1. SrGa$_{2}$S$_{4}$ (No. 97): DD-RSH-CAM computed bandgap energy 4.7 eV [experimental value: SrGa2S4 (orthorhombic, Fddd): band gap = 4.4 eV]
2. Ba$_{2}$Cu$_{2}$In (No. 71): HSE12s computed bandgap energy 0.0 eV
3. TaMo$_{2}$S$_{5}$Se (No. 156): r²SCAN+SOC computed bandgap energy 0.0 eV
4. rock-salt PbSe (No. 225), +1.2% (110) biaxial strain: HSE12 computed bandgap energy 0.9 eV [experimental value: unstrained PbSe (Fm-3m): band gap = 0.28 eV (300 K, direct)]
5. YLu$_{3}$Zr$_{2}$P$_{6}$ (No. 38), -1.5% (010) biaxial strain: DFT-HSE06 computed bandgap energy 0.0 eV
6. ReO3-type WO$_{3}$, +1.2% (111) biaxial strain: PBEsol+SOC computed bandgap energy 0.4 eV [experimental value: unstrained WO3 (P21/c): band gap = 2.7 eV]
7. HfGeO$_{4}$ (No. 113): HISS computed bandgap energy 5.6 eV
8. YPt$_{2}$Cu$_{3}$ (No. 44): DFT-r2SCAN computed bandgap energy 0.0 eV